Relaxed structures from a DFT study of Co on Y's site in YAl3N4 (Cm)

They can include metastable forms and reference structures, such as a clean host or a free molecule. Learned potentials proposed many of the starting structures, and made any amorphous part.

A periodic cell (Al54CoN72Y17, atomic moments summing to 3.6 μB), relaxed in r2SCAN with forces of up to 0.16 eV/Å left:
144
Lattice="-6.4205 -3.2708 -10.0826 -5.9223 -11.4476 0.0128 -11.8446 6.5415 0.0256" pbc="T T T"
Y -12.321 -11.573 -10.064
Y -12.325 -8.226 -10.066
Y -18.274 -6.536 -10.055
Y -18.247 -3.225 -10.055
Y -18.275 -9.795 -10.046
N -12.191 -13.318 -8.81
N -18.12 1.87 -8.803
N -12.183 -9.89 -8.744
N -18.09 -8.162 -8.703
N -12.19 -6.573 -8.729
N -18.117 -4.882 -8.719
N -12.202 -3.282 -8.728
N -18.112 -1.557 -8.737
N -12.195 -0.001 -8.723
N -15.437 -9.819 -8.595
N -9.525 -8.187 -8.618
N -15.438 -6.534 -8.596
N -21.38 -4.936 -8.586
N -9.525 -4.904 -8.618
N -15.45 -3.255 -8.602
N -9.524 -1.646 -8.618
N -15.461 0.033 -8.603
N -21.297 -8.176 -8.546
Al -10.482 -9.838 -7.99
Al -16.389 -8.174 -7.965
Al -22.326 -6.607 -7.985
Al -10.484 -6.551 -7.988
Al -16.411 -4.895 -7.974
Al -10.498 -3.276 -7.984
Al -16.413 -1.605 -7.977
Al -10.485 -0.005 -7.986
Al -16.411 1.705 -8.005
Al -7.748 -4.845 -7.672
Al -7.747 -1.7 -7.672
Al -13.664 -9.844 -7.631
Al -19.559 -8.172 -7.577
Al -13.671 -6.557 -7.617
Al -19.594 -4.901 -7.6
Al -13.682 -3.274 -7.614
Al -19.593 -1.609 -7.623
Al -13.679 0.004 -7.611
N -13.523 -11.501 -6.678
N -7.61 -6.493 -6.695
N -13.544 -8.206 -6.629
N -19.455 -6.529 -6.597
N -13.551 -4.919 -6.627
N -7.635 -3.272 -6.621
N -19.472 -3.247 -6.625
N -13.561 -1.636 -6.621
N -13.525 1.632 -6.617
N -5.113 -1.647 -6.155
N -11.035 -9.825 -6.115
N -16.953 -8.174 -6.089
N -11.041 -6.549 -6.112
N -16.97 -4.894 -6.102
N -11.061 -3.276 -6.115
N -16.97 -1.621 -6.108
N -11.037 -0.009 -6.11
N -16.973 1.651 -6.139
Al -11.924 -11.466 -5.628
Al -11.927 -8.189 -5.599
Al -17.847 -6.534 -5.573
Al -11.94 -4.915 -5.597
Al -17.858 -3.258 -5.591
Al -6.013 -3.267 -5.617
Al -11.942 -1.637 -5.597
Al -17.854 0.02 -5.617
Al -11.92 1.632 -5.587
Y -9.094 -6.532 -5.051
Y -9.093 -0.006 -5.052
Y -9.102 -9.828 -5.01
Y -15.03 -8.156 -4.991
Y -20.956 -6.529 -4.991
Y -15.049 -4.908 -5.003
Y -9.139 -3.269 -5.022
Y -15.053 -1.655 -4.992
Y -15.048 1.635 -5.031
N -8.973 -8.165 -3.689
N -8.986 -4.911 -3.679
N -8.98 -1.627 -3.681
N -14.904 0.001 -3.674
N -8.974 1.628 -3.688
N -14.888 3.267 -3.676
N -8.929 -11.451 -3.636
N -14.935 -6.518 -3.621
N -6.312 -6.528 -3.588
N -14.941 -3.297 -3.622
N -6.3 -3.264 -3.569
N -12.249 -1.649 -3.551
N -6.295 -0.003 -3.579
N -12.227 1.626 -3.554
N -12.237 -8.174 -3.546
N -18.141 -6.544 -3.533
N -12.245 -4.909 -3.548
N -18.148 -3.263 -3.541
Al -7.266 -8.167 -2.942
Al -13.216 -6.531 -2.906
Al -19.06 -4.906 -2.869
Al -7.276 -4.9 -2.943
Al -13.222 -3.286 -2.908
Al -7.272 -1.634 -2.943
Al -13.199 -0.004 -2.928
Al -7.269 1.634 -2.942
Al -13.184 3.265 -2.926
Al -10.449 -8.177 -2.566
Al -10.468 -4.915 -2.566
Al -4.518 -3.264 -2.581
Al -10.468 -1.637 -2.572
Al -16.388 0.007 -2.563
Al -4.521 0 -2.583
Al -10.46 1.626 -2.574
Al -16.417 -6.533 -2.506
Al -16.422 -3.282 -2.507
N -10.292 -9.823 -1.58
N -10.345 -6.548 -1.572
N -4.41 -4.898 -1.601
N -10.344 -3.274 -1.583
N -16.272 -1.617 -1.569
N -4.37 -1.621 -1.59
N -10.332 -0.007 -1.587
N -10.34 3.251 -1.583
N -16.418 -4.907 -1.422
N -7.824 -8.172 -1.072
N -7.837 -4.908 -1.072
N -7.826 -1.636 -1.071
N -13.759 -0.004 -1.059
N -7.826 1.639 -1.071
N -13.746 3.269 -1.057
N -13.795 -6.52 -1.04
N -13.799 -3.288 -1.041
N -1.758 0.002 -1.006
Al -8.722 -6.548 -0.553
Al -8.724 -3.272 -0.556
Al -2.751 -1.617 -0.553
Al -8.718 0.001 -0.558
Al -8.729 3.271 -0.555
Al -8.674 -9.828 -0.542
Al -14.718 -4.903 -0.475
Al -14.655 -1.632 -0.542
Al -14.638 1.64 -0.547
Y -5.888 -1.655 0.011
Co -0.026 0.002 -0.01
Y -5.886 1.631 0.009
Y -11.82 3.396 0.024

A periodic cell (Al54CoN72Y17, charge +2), relaxed in r2SCAN:
144
Lattice="-6.4205 -3.2708 -10.0826 -5.9223 -11.4476 0.0128 -11.8446 6.5415 0.0256" pbc="T T T"
Y -12.315 -11.549 -10.053
Co -6.422 -3.267 -10.065
Y -18.229 0.101 -10.048
N -12.2 -13.412 -8.883
N -18.128 1.966 -8.879
N -12.179 -9.873 -8.756
N -18.089 -8.16 -8.713
N -12.191 -6.564 -8.733
N -18.126 -4.885 -8.716
N -12.211 -3.281 -8.743
N -18.109 -1.574 -8.749
N -12.201 -0.006 -8.734
N -15.439 -9.815 -8.609
N -21.272 -8.174 -8.55
N -9.525 -8.189 -8.629
N -15.438 -6.534 -8.61
N -21.401 -4.94 -8.601
N -9.525 -4.902 -8.634
N -15.453 -3.26 -8.617
N -9.526 -1.645 -8.637
N -15.484 0.038 -8.624
Al -10.481 -9.824 -7.992
Al -16.387 -8.169 -7.976
Al -22.253 -6.613 -7.986
Al -10.493 -6.561 -7.99
Al -16.409 -4.899 -7.982
Al -10.522 -3.276 -7.991
Al -16.407 -1.623 -7.989
Al -10.497 0.01 -7.994
Al -16.338 1.713 -8.012
Al -13.671 -9.826 -7.654
Al -7.804 -4.831 -7.68
Al -7.806 -1.711 -7.681
Al -19.532 -8.169 -7.565
Al -13.677 -6.55 -7.625
Al -19.593 -4.899 -7.594
Al -13.689 -3.278 -7.624
Al -19.599 -1.62 -7.647
Al -13.674 0 -7.612
N -7.587 -6.474 -6.758
N -13.5 -11.518 -6.741
N -7.635 -3.27 -6.65
N -13.546 -8.206 -6.633
N -19.472 -6.526 -6.582
N -13.559 -4.918 -6.624
N -19.483 -3.239 -6.619
N -13.572 -1.638 -6.63
N -13.535 1.63 -6.62
N -5.115 -1.649 -6.21
N -16.979 1.658 -6.204
N -11.026 -9.825 -6.121
N -16.96 -8.174 -6.098
N -11.03 -6.549 -6.115
N -16.969 -4.894 -6.105
N -11.061 -3.277 -6.128
N -16.962 -1.62 -6.122
N -11.033 -0.011 -6.119
Al -11.915 -11.46 -5.661
Al -11.924 -8.186 -5.604
Al -17.844 -6.534 -5.583
Al -11.942 -4.918 -5.602
Al -17.851 -3.255 -5.61
Al -6.014 -3.263 -5.642
Al -11.947 -1.638 -5.608
Al -17.843 0.018 -5.65
Al -11.921 1.627 -5.592
Y -9.069 -6.536 -5.078
Y -9.075 0.005 -5.089
Y -9.125 -13.055 -4.999
Y -9.103 -9.837 -4.992
Y -15.034 -8.139 -4.997
Y -15.052 -4.91 -4.999
Y -9.142 -3.267 -5.033
Y -15.048 -1.674 -4.989
Y -15.058 1.634 -5.04
N -8.966 -8.162 -3.701
N -8.984 -4.917 -3.705
N -8.98 -1.612 -3.712
N -14.91 -0.002 -3.689
N -8.976 1.631 -3.713
N -14.879 3.272 -3.69
N -8.882 -11.452 -3.581
N -14.954 -6.507 -3.59
N -6.307 -6.52 -3.619
N -12.255 -4.911 -3.553
N -14.964 -3.313 -3.587
N -6.284 -3.256 -3.599
N -12.261 -1.656 -3.565
N -6.273 -0.004 -3.599
N -12.227 1.623 -3.565
N -12.236 -8.173 -3.547
N -18.124 -6.548 -3.528
N -18.136 -3.254 -3.541
Al -7.262 -8.149 -2.953
Al -7.274 -4.895 -2.962
Al -7.273 -1.629 -2.967
Al -7.272 1.637 -2.962
Al -13.214 -6.527 -2.903
Al -18.996 -4.906 -2.898
Al -13.221 -3.292 -2.906
Al -13.201 -0.008 -2.942
Al -13.179 3.251 -2.935
Al -10.442 -8.168 -2.575
Al -10.464 -4.915 -2.582
Al -4.508 -3.258 -2.589
Al -10.466 -1.638 -2.593
Al -16.391 0.026 -2.578
Al -4.51 0.003 -2.575
Al -10.46 1.607 -2.593
Al -16.44 -6.586 -2.512
Al -16.452 -3.226 -2.514
N -10.252 -9.826 -1.576
N -10.339 -6.546 -1.581
N -4.403 -4.886 -1.613
N -10.343 -3.273 -1.603
N -16.291 -1.593 -1.561
N -4.331 -1.612 -1.581
N -10.329 -0.014 -1.604
N -10.355 3.229 -1.577
N -16.499 -4.903 -1.312
N -7.798 -8.154 -1.073
N -7.83 -4.9 -1.093
N -7.818 -1.635 -1.098
N -13.758 -0.01 -1.069
N -7.824 1.639 -1.09
N -13.719 3.256 -1.056
N -13.813 -6.514 -1.037
N -13.814 -3.295 -1.036
N -1.616 0.005 -0.953
Al -8.719 -6.528 -0.564
Al -8.721 -3.267 -0.577
Al -8.715 -0.005 -0.577
Al -14.636 1.629 -0.553
Al -8.727 3.259 -0.567
Al -8.666 -9.776 -0.524
Al -2.742 -1.666 -0.53
Al -14.655 -1.624 -0.549
Al -14.679 -4.902 -0.441
Y -11.85 -6.53 0.027
Y -5.904 -4.937 -0.002
Y -11.843 -3.256 0.017
Y -5.893 -1.656 -0.004
Y -11.818 0.028 0.01
Y -5.887 1.631 -0.009

A periodic cell (Al54CoN72Y17, charge -1, atomic moments summing to 2.7 μB), relaxed in r2SCAN with forces of up to 0.10 eV/Å left:
144
Lattice="-6.4205 -3.2708 -10.0826 -5.9223 -11.4476 0.0128 -11.8446 6.5415 0.0256" pbc="T T T"
Y -12.327 -8.237 -10.067
Y -18.278 -6.527 -10.051
Y -18.253 -3.213 -10.055
Y -18.276 -9.802 -10.043
N -12.19 -13.273 -8.779
N -18.119 1.828 -8.771
N -12.187 -9.9 -8.748
N -18.088 -8.162 -8.701
N -12.191 -6.578 -8.73
N -18.115 -4.875 -8.721
N -12.203 -3.282 -8.725
N -18.116 -1.546 -8.741
N -12.193 0 -8.717
N -15.438 -9.821 -8.594
N -9.528 -8.188 -8.619
N -15.438 -6.536 -8.593
N -21.371 -4.932 -8.588
N -9.532 -4.904 -8.616
N -15.453 -3.253 -8.599
N -9.53 -1.648 -8.615
N -15.452 0.033 -8.6
N -21.293 -8.174 -8.546
Al -10.487 -9.845 -7.995
Al -16.39 -8.178 -7.962
Al -22.353 -6.613 -7.987
Al -10.482 -6.549 -7.991
Al -16.413 -4.893 -7.972
Al -10.492 -3.277 -7.986
Al -16.419 -1.593 -7.982
Al -10.48 -0.011 -7.984
Al -16.438 1.716 -8.005
Al -7.73 -4.839 -7.67
Al -7.727 -1.705 -7.669
Al -13.661 -9.851 -7.629
Al -19.567 -8.168 -7.584
Al -13.671 -6.556 -7.617
Al -19.597 -4.9 -7.606
Al -13.683 -3.271 -7.614
Al -19.592 -1.603 -7.624
Al -13.683 0.01 -7.611
N -13.531 -11.494 -6.662
N -7.618 -6.5 -6.68
N -13.544 -8.204 -6.634
N -19.446 -6.527 -6.603
N -13.554 -4.917 -6.628
N -7.653 -3.271 -6.594
N -19.468 -3.246 -6.632
N -13.563 -1.633 -6.621
N -13.521 1.637 -6.615
N -11.039 -9.824 -6.117
N -16.951 -8.175 -6.088
N -11.047 -6.546 -6.114
N -16.97 -4.892 -6.102
N -11.068 -3.275 -6.116
N -16.974 -1.618 -6.11
N -5.119 -1.648 -6.134
N -11.037 -0.011 -6.107
N -16.977 1.651 -6.116
Al -11.928 -11.467 -5.622
Al -11.929 -8.189 -5.604
Al -17.847 -6.534 -5.569
Al -11.944 -4.914 -5.598
Al -17.861 -3.256 -5.589
Al -6.024 -3.267 -5.608
Al -11.946 -1.636 -5.596
Al -17.861 0.022 -5.61
Al -11.919 1.632 -5.586
Y -9.105 -9.815 -5.022
Y -15.027 -8.165 -4.993
Y -20.954 -6.535 -5.001
Y -9.103 -6.532 -5.049
Y -15.051 -4.906 -5.006
Y -9.15 -3.269 -5.011
Y -15.06 -1.651 -4.996
Y -9.094 -0.007 -5.045
Y -15.047 1.635 -5.034
N -8.95 -11.447 -3.663
N -8.982 -8.164 -3.691
N -8.988 -4.914 -3.671
N -8.983 -1.627 -3.67
N -14.905 0.003 -3.674
N -8.976 1.626 -3.685
N -14.896 3.266 -3.677
N -12.242 -8.175 -3.552
N -14.926 -6.523 -3.636
N -6.316 -6.531 -3.581
N -18.159 -3.261 -3.551
N -14.931 -3.29 -3.637
N -6.308 -3.267 -3.557
N -6.307 -0.004 -3.576
N -12.228 1.629 -3.554
N -18.151 -6.544 -3.542
N -12.242 -4.909 -3.549
N -12.245 -1.644 -3.55
Al -7.275 -8.171 -2.941
Al -13.216 -6.533 -2.906
Al -19.083 -4.905 -2.864
Al -7.277 -4.903 -2.937
Al -13.221 -3.282 -2.909
Al -7.273 -1.636 -2.937
Al -13.202 0.001 -2.928
Al -7.272 1.632 -2.941
Al -13.192 3.271 -2.926
Al -10.454 -8.179 -2.567
Al -10.469 -4.914 -2.561
Al -4.525 -3.264 -2.579
Al -10.469 -1.633 -2.563
Al -16.39 0.002 -2.559
Al -4.527 -0.001 -2.59
Al -10.461 1.636 -2.569
Al -16.413 -6.516 -2.511
Al -16.418 -3.294 -2.512
N -10.313 -9.821 -1.588
N -10.35 -6.548 -1.571
N -4.415 -4.9 -1.601
N -10.347 -3.273 -1.576
N -16.264 -1.624 -1.579
N -4.389 -1.624 -1.597
N -10.335 -0.002 -1.582
N -10.334 3.261 -1.591
N -16.383 -4.905 -1.474
N -7.841 -8.178 -1.076
N -7.842 -4.909 -1.066
N -7.831 -1.636 -1.064
N -13.761 0 -1.061
N -1.826 0.001 -1.05
N -7.828 1.638 -1.069
N -13.761 3.273 -1.062
N -13.788 -6.525 -1.043
N -13.792 -3.284 -1.046
Al -8.679 -9.847 -0.553
Al -8.724 -6.556 -0.552
Al -8.726 -3.273 -0.551
Al -2.756 -1.601 -0.564
Al -8.721 0.003 -0.554
Al -8.732 3.274 -0.555
Al -14.737 -4.903 -0.492
Al -14.657 -1.633 -0.544
Al -14.642 1.646 -0.549
Co -5.972 -11.444 -0.03
Y -5.908 -8.329 0.011
Y -5.889 -1.658 0.013
Y -5.889 1.634 0.012
Y -11.828 3.426 0.019

A periodic cell (Al54CoN72Y17, charge +1, atomic moments summing to 2.7 μB), relaxed in r2SCAN:
144
Lattice="-6.4205 -3.2708 -10.0826 -5.9223 -11.4476 0.0128 -11.8446 6.5415 0.0256" pbc="T T T"
Y -12.319 -11.602 -10.065
Co -6.438 -3.268 -10.08
N -12.191 -13.408 -8.814
N -12.182 -9.907 -8.775
N -12.211 -3.282 -8.751
N -18.114 -1.54 -8.768
N -18.12 1.963 -8.807
N -18.089 -8.161 -8.725
N -12.19 -6.577 -8.746
N -18.124 -4.876 -8.735
N -12.201 -0.004 -8.741
N -15.438 -9.821 -8.615
N -21.281 -8.174 -8.561
N -9.528 -8.19 -8.635
N -15.44 -6.534 -8.616
N -21.397 -4.944 -8.604
N -9.528 -4.9 -8.634
N -15.459 -3.252 -8.623
N -9.527 -1.65 -8.636
N -15.481 0.044 -8.624
Al -10.485 -9.837 -8.006
Al -16.389 -8.173 -7.985
Al -22.277 -6.619 -7.976
Al -10.49 -6.557 -8.003
Al -16.413 -4.896 -7.993
Al -10.517 -3.277 -8.001
Al -16.415 -1.607 -7.998
Al -10.493 0 -8.003
Al -16.362 1.72 -7.996
Al -13.666 -9.841 -7.662
Al -7.791 -4.826 -7.673
Al -7.79 -1.718 -7.673
Al -19.596 -1.609 -7.654
Al -19.541 -8.168 -7.585
Al -13.675 -6.555 -7.638
Al -19.592 -4.898 -7.611
Al -13.689 -3.275 -7.634
Al -13.678 0.006 -7.623
N -13.502 -11.517 -6.729
N -13.542 -8.211 -6.652
N -7.588 -6.476 -6.746
N -19.46 -6.525 -6.606
N -13.555 -4.92 -6.643
N -7.641 -3.271 -6.624
N -19.474 -3.237 -6.643
N -13.569 -1.635 -6.641
N -13.529 1.634 -6.631
N -5.106 -1.651 -6.176
N -16.965 1.657 -6.162
N -11.034 -9.826 -6.135
N -16.959 -8.173 -6.108
N -11.033 -6.549 -6.126
N -16.971 -4.892 -6.119
N -11.067 -3.276 -6.136
N -16.971 -1.619 -6.131
N -11.031 -0.011 -6.126
Al -11.913 -11.466 -5.651
Al -11.926 -8.188 -5.617
Al -17.845 -6.532 -5.588
Al -11.943 -4.919 -5.614
Al -17.856 -3.256 -5.612
Al -6.012 -3.266 -5.622
Al -11.947 -1.637 -5.615
Al -17.842 0.023 -5.639
Al -11.918 1.629 -5.602
Y -9.075 -6.537 -5.08
Y -9.077 0.003 -5.085
Y -9.104 -9.824 -5.024
Y -15.032 -8.15 -5.013
Y -20.951 -6.529 -4.988
Y -15.051 -4.908 -5.02
Y -9.154 -3.27 -5.027
Y -15.055 -1.662 -5.007
Y -15.039 1.634 -5.033
N -8.973 -8.162 -3.708
N -8.988 -4.921 -3.702
N -8.985 -1.615 -3.708
N -14.91 -0.006 -3.686
N -8.983 1.631 -3.715
N -14.884 3.268 -3.681
N -8.923 -11.445 -3.638
N -12.242 -8.174 -3.564
N -14.945 -6.515 -3.629
N -6.313 -6.526 -3.613
N -12.251 -4.911 -3.565
N -18.148 -3.261 -3.553
N -14.952 -3.302 -3.627
N -6.298 -3.261 -3.588
N -12.256 -1.652 -3.571
N -6.296 -0.002 -3.602
N -12.232 1.625 -3.573
N -18.14 -6.541 -3.542
Al -7.266 -8.162 -2.958
Al -7.278 -4.899 -2.96
Al -7.278 -1.631 -2.965
Al -7.278 1.638 -2.966
Al -13.219 -6.53 -2.923
Al -19.052 -4.903 -2.889
Al -13.224 -3.288 -2.924
Al -13.203 -0.009 -2.944
Al -13.179 3.261 -2.935
Al -10.451 -8.173 -2.587
Al -10.469 -4.918 -2.585
Al -4.519 -3.261 -2.593
Al -10.471 -1.635 -2.593
Al -16.394 0.014 -2.577
Al -4.525 0.003 -2.598
Al -10.467 1.621 -2.596
Al -16.428 -6.543 -2.525
Al -16.435 -3.268 -2.526
N -10.284 -9.822 -1.596
N -10.343 -6.55 -1.588
N -4.408 -4.892 -1.616
N -10.347 -3.274 -1.606
N -16.294 -1.611 -1.573
N -4.36 -1.615 -1.601
N -10.336 -0.007 -1.609
N -10.361 3.246 -1.591
N -16.446 -4.905 -1.403
N -7.806 -8.169 -1.08
N -13.809 -6.52 -1.056
N -7.837 -4.905 -1.093
N -13.811 -3.29 -1.056
N -7.828 -1.634 -1.095
N -13.763 -0.007 -1.073
N -7.833 1.641 -1.094
N -13.725 3.266 -1.058
N -1.726 0.003 -1.003
Al -8.677 -9.817 -0.556
Al -8.72 -6.544 -0.57
Al -8.726 -3.27 -0.579
Al -14.66 -1.629 -0.559
Al -2.752 -1.628 -0.562
Al -8.723 -0.001 -0.58
Al -14.637 1.638 -0.559
Al -8.734 3.267 -0.576
Al -14.71 -4.903 -0.486
Y -11.857 -6.532 0.016
Y -5.907 -4.96 -0.007
Y -11.853 -3.253 0.007
Y -5.896 -1.661 -0.009
Y -11.826 0.051 0.004
Y -5.894 1.632 -0.015
Y -11.81 3.427 0.026

A periodic cell (Al27CoN36Y8, charge +3, net moment 1 μB), relaxed in HSE06 with forces of up to 0.34 eV/Å left:
72
Lattice="0 -9.8123 0 9.1326 0 5.0285 -8.6343 -4.9061 5.0669" pbc="T T T"
Y 0.043 -6.81 0.163
Y 0.043 -3.005 0.163
N 0.137 -4.907 1.142
N 0.144 -9.092 1.384
N 0.14 -0.698 1.376
Al 1.811 -4.907 2.027
Al 2.04 -8.304 2.127
Al 2.047 -1.508 2.129
Al -1.331 -4.904 2.309
Al -1.493 -11.302 2.486
Al -1.486 -8.315 2.483
N -1.138 -6.612 3.232
N -1.138 -3.192 3.229
N 4.755 -4.906 3.428
N 4.763 -8.213 3.48
N 4.76 -1.598 3.477
N -1.319 -9.809 3.588
N 1.316 -8.224 3.882
N 1.288 -4.906 3.877
N 1.314 -1.588 3.878
N -4.703 -9.81 4.002
N -4.638 -6.523 3.989
N -4.637 -3.287 3.99
Al 0.44 -6.566 4.359
Al 0.439 -3.246 4.358
Al -5.569 -11.47 4.478
Al 0.377 -9.812 4.522
Al -5.569 -8.153 4.478
Al 6.369 -8.148 4.486
Al 6.404 -4.906 4.478
Al 6.367 -1.664 4.482
Al -5.492 -4.906 4.55
Y -2.62 -6.557 4.988
Y 3.207 -4.908 5.024
Y -2.62 -3.259 4.988
Y 3.221 -11.434 5.084
Y 3.222 -8.192 5.083
Y -2.818 -9.815 5.183
N -2.486 -4.908 6.344
N -2.557 -11.518 6.42
N 3.268 -9.813 6.443
N -2.558 -8.112 6.42
N 0.115 -6.563 6.411
N 3.308 -6.525 6.414
N 0.116 -3.252 6.411
N 3.306 -3.29 6.415
N -5.914 -11.515 6.513
N 0.085 -9.813 6.525
N 5.992 -8.205 6.494
N -5.916 -8.109 6.513
N -5.644 -4.905 6.541
N 6 -4.904 6.49
N 5.99 -1.604 6.491
Al -0.76 -4.908 7.026
Al 5.024 -6.513 7.136
Al 5.023 -3.298 7.137
Al -0.838 -11.457 7.162
Al 4.972 -9.81 7.168
Al -0.839 -8.169 7.162
Al 1.792 -13.038 7.469
Al 1.794 -6.587 7.468
Al -3.92 -4.904 7.505
Al -3.997 -11.483 7.556
Al 1.791 -9.813 7.583
Al -3.997 -8.142 7.556
N 1.76 -4.907 8.532
N 1.891 -11.478 8.561
N 1.89 -8.147 8.56
N -1.188 -4.905 8.974
N -1.327 -11.468 9.073
N -1.326 -8.155 9.073
Co 0.451 -4.916 9.752

A periodic cell (Al27CoN36Y8, charge +3, net moment 3 μB), relaxed in HSE06 with forces of up to 0.25 eV/Å left:
72
Lattice="0 -9.8123 0 9.1326 0 5.0285 -8.6343 -4.9061 5.0669" pbc="T T T"
Y 0.044 -6.803 0.166
Y 0.045 -3.006 0.165
N 0.133 -4.904 1.141
N 0.144 -9.132 1.369
N 0.143 -0.68 1.369
Al 1.814 -4.905 2.015
Al 2.087 -8.294 2.124
Al 2.089 -1.517 2.126
Al -1.338 -4.906 2.307
Al -1.509 -11.31 2.484
Al -1.509 -8.315 2.484
N -1.136 -6.617 3.226
N -1.135 -3.196 3.227
N 4.758 -4.908 3.422
N 4.732 -8.204 3.48
N 4.73 -1.61 3.479
N -1.324 -9.813 3.578
N 1.301 -8.225 3.857
N 1.289 -4.905 3.867
N 1.301 -1.584 3.857
N -4.7 -9.81 4.004
N -4.621 -6.531 3.986
N -4.621 -3.277 3.985
Al 0.441 -6.559 4.354
Al 0.441 -3.25 4.354
Al -5.562 -11.47 4.474
Al 0.367 -9.811 4.514
Al -5.562 -8.152 4.474
Al 6.342 -8.156 4.491
Al -5.496 -4.904 4.531
Al 6.402 -4.905 4.478
Al 6.34 -1.654 4.491
Y -2.617 -6.551 4.984
Y 3.213 -4.907 5.016
Y -2.617 -3.264 4.985
Y 3.198 -11.44 5.088
Y 3.198 -8.189 5.087
Y -2.815 -9.813 5.19
N -2.492 -4.908 6.343
N -2.549 -11.523 6.423
N 3.264 -9.814 6.444
N -2.551 -8.104 6.423
N 0.126 -6.55 6.434
N 3.312 -6.523 6.409
N 0.127 -3.262 6.434
N 3.313 -3.293 6.411
N -5.907 -11.504 6.502
N 0.085 -9.811 6.525
N 5.978 -8.205 6.497
N -5.907 -8.116 6.503
N -5.628 -4.905 6.541
N 6.002 -4.905 6.488
N 5.979 -1.604 6.496
Al -0.778 -4.905 7.032
Al 5.026 -6.515 7.136
Al 5.027 -3.296 7.137
Al -0.831 -11.463 7.17
Al 4.965 -9.811 7.172
Al -0.832 -8.161 7.17
Al 1.82 -6.57 7.491
Al -3.916 -4.907 7.514
Al 1.82 -3.246 7.492
Al -3.99 -11.482 7.559
Al 1.79 -9.814 7.586
Al -3.991 -8.146 7.56
N 1.894 -11.481 8.562
N 1.894 -8.148 8.562
N 1.885 -4.908 8.598
N -1.292 -4.903 9.009
N -1.333 -11.475 9.079
N -1.333 -8.145 9.079
Co 0.408 -4.907 9.671

A periodic cell (Al27CoN36Y8, charge +2), relaxed in HSE06 with forces of up to 0.18 eV/Å left:
72
Lattice="0 -9.8123 0 9.1326 0 5.0285 -8.6343 -4.9061 5.0669" pbc="T T T"
Co -0.009 -9.812 0.018
N 0.115 -8.504 1.135
N 0.114 -1.306 1.134
N 0.144 -4.904 1.267
Al 1.913 -8.25 2.045
Al 1.912 -1.559 2.044
Al 1.842 -4.904 2.058
Al -1.404 -11.378 2.404
Al -1.404 -8.247 2.402
Al -1.346 -4.907 2.377
N -1.19 -6.587 3.333
N -1.193 -3.226 3.334
N -1.227 -9.812 3.426
N 4.706 -4.908 3.427
N 4.787 -8.196 3.487
N 4.782 -1.619 3.487
N 1.299 -8.188 3.862
N 1.288 -4.903 3.919
N 1.293 -1.621 3.859
N -4.643 -9.809 3.966
N -4.648 -6.51 4.008
N -4.649 -3.297 4.006
Al 0.398 -9.81 4.432
Al 0.417 -6.549 4.394
Al 0.413 -3.26 4.393
Al -5.527 -11.448 4.482
Al -5.528 -8.172 4.483
Al 6.38 -8.134 4.522
Al 6.333 -4.904 4.454
Al 6.378 -1.673 4.521
Al -5.538 -4.904 4.591
Y 3.213 -8.147 5.045
Y -2.658 -6.511 5.043
Y -2.662 -3.303 5.044
Y 3.208 -1.663 5.045
Y -8.609 -11.515 5.067
Y -2.716 -9.815 5.059
Y -8.61 -8.106 5.066
Y 3.201 -4.909 5.052
N 3.318 -9.813 6.35
N -2.571 -11.475 6.375
N -2.573 -8.152 6.375
N 3.29 -6.511 6.449
N 3.29 -3.301 6.447
N -5.861 -11.481 6.514
N 0.094 -9.811 6.47
N 5.992 -8.172 6.501
N -5.862 -8.139 6.514
N 0.12 -6.554 6.485
N -2.47 -4.907 6.468
N 5.993 -4.904 6.494
N 0.123 -3.256 6.487
N 5.993 -1.637 6.498
N -5.715 -4.904 6.571
Al -0.862 -11.44 7.128
Al 5.011 -9.811 7.122
Al -0.863 -8.183 7.127
Al -0.74 -4.905 7.141
Al 5.023 -6.512 7.156
Al 5.022 -3.296 7.154
Al 1.804 -13.043 7.532
Al -4.02 -11.468 7.524
Al 1.851 -9.814 7.484
Al -4.021 -8.16 7.524
Al 1.802 -6.585 7.531
Al -3.974 -4.907 7.549
N 1.975 -11.427 8.494
N 1.975 -8.2 8.493
N 1.75 -4.907 8.765
N -1.389 -11.432 9.015
N -1.39 -8.187 9.014
N -1.108 -4.902 9.164

A periodic cell (Al27CoN36Y8, charge +1, net moment 3 μB), relaxed in HSE06 with forces of up to 0.12 eV/Å left:
72
Lattice="0 -9.8123 0 9.1326 0 5.0285 -8.6343 -4.9061 5.0669" pbc="T T T"
Y 0.027 -6.649 0.015
N 0.13 -8.503 1.239
N 0.143 -4.905 1.242
N 0.132 -1.305 1.24
Al 1.892 -8.257 2.072
Al 1.834 -4.904 2.052
Al 1.893 -1.55 2.072
Al -1.382 -11.37 2.422
Al -1.382 -8.255 2.423
Al -1.332 -4.907 2.375
N -1.174 -6.579 3.334
N -1.173 -3.233 3.334
N 4.72 -4.907 3.418
N -1.236 -9.813 3.473
N 4.759 -8.194 3.465
N 4.758 -1.62 3.464
N 1.303 -8.19 3.909
N 1.291 -4.903 3.918
N 1.303 -1.619 3.91
N -4.652 -9.81 3.977
N -4.641 -6.521 3.993
N -4.642 -3.287 3.991
Al 0.42 -6.548 4.418
Al 6.349 -4.903 4.45
Al 0.419 -3.259 4.419
Al -5.534 -11.454 4.48
Al 0.4 -9.81 4.47
Al -5.534 -8.166 4.48
Al 6.374 -8.18 4.483
Al -5.564 -4.905 4.543
Al 6.374 -1.627 4.482
Y -2.659 -6.526 5.021
Y 3.213 -4.908 5.036
Y -2.661 -3.288 5.02
Y -2.731 -9.813 5.081
Y 3.224 -8.166 5.052
Y -8.606 -8.065 5.082
Y 3.224 -1.645 5.052
N -2.571 -11.481 6.384
N 3.324 -9.813 6.381
N -2.571 -8.146 6.385
N 3.315 -6.519 6.42
N -2.509 -4.906 6.408
N 3.314 -3.295 6.419
N -5.868 -11.48 6.518
N 0.091 -9.811 6.495
N 6.004 -8.181 6.502
N -5.869 -8.14 6.519
N 0.111 -6.546 6.485
N 6.008 -4.904 6.49
N 0.113 -3.265 6.486
N 6.005 -1.628 6.5
N -5.733 -4.903 6.558
Al -0.858 -11.451 7.135
Al 5.026 -9.811 7.133
Al -0.857 -8.172 7.136
Al 5.038 -6.523 7.14
Al 5.037 -3.286 7.139
Al -0.797 -4.904 7.151
Al -4.03 -11.472 7.521
Al 1.848 -9.815 7.505
Al -4.03 -8.155 7.52
Al 1.828 -6.541 7.525
Al -3.991 -4.907 7.522
Al 1.829 -3.276 7.526
N 1.969 -11.446 8.494
N 1.969 -8.184 8.494
N 1.829 -4.91 8.648
N -1.386 -11.445 9.019
N -1.385 -8.173 9.02
N -1.239 -4.902 9.086
Co 0.475 -4.905 10.067
